P at the S position in copper(I) sulfide (Cu<sub>2</sub>S) (Cmcm, orthorhombic) (substitution level 1/8) was studied in GGA-PBE, where its substitution energy equals 0.5 eV. A neutral Cu-on-Zr antisite defect in Ag1 Cu4 Zr1 (F-43m, cubic) (supercell size: 24 atoms) was studied in AM05, where its density of states N(E) averaged over approximately E<sub>F</sub> ± 0.4 eV equals 0.475 states/eV per atom.